DFT results

one H atom on free-standing graphene with a divacancy whose 4 rim atoms are replaced by N and O in turn
functional: r²SCAN+rVV10
remark: r2SCAN+rVV10 missed the one such barrier measured; the atom falls into the opening, which then holds it; a hop in from further out wasn't calculated; leaving the opening costs more
activation energy for crossing the sheet from the site where it lands: 0.00 eV

a-Ga2O3, Ga atom (with a share of the trapped electrons; neighbours O at 1.90, 1.94 and 2.01 Å; H at 2.07 Å; nearest metal Ga at 2.49 Å; 1.44 Å from the defect) at an O vacancy holding one H (charge -1; as H on metal; the missing O was bonded to 3 Ga; nearest metals Ga at 1.4 Å, Ga at 1.7 Å, Ga at 2.1 Å, Ga at 3.1 Å and Ga at 3.5 Å)
functional: HSE06 on r²SCAN geometries
remark: such values missed their lab check; a learned potential made the glass; metals trap two of the electrons
⁷¹Ga C_Q: -28.0 MHz
EFG asymmetry parameter η: 0.45

SiCl4 adsorbate on Rh(100)
functional: optB88-vdW//rev-vdW-DF2
remark: the same calculation in rev-vdW-DF2 missed its lab check
surface binding energy of the adsorbate, E_b (negative if bound): -0.71 eV
formation energy relative to HCl(g), SiH4(g) and H2(g): -3.97 eV

otherwise bare GaAs(110), reaction H* + H* → H2(g) (recombinative desorption) at two bonded surface atoms (Al-H and As-H), 1.35 nm² slab cell
functional: r²SCAN+rVV10
Bader atomic charge Q(As) of the reacting atom in the transition-state structure: -0.62 e
Bader atomic charge Q(Al) of the reacting atom in the transition-state structure: 2.08 e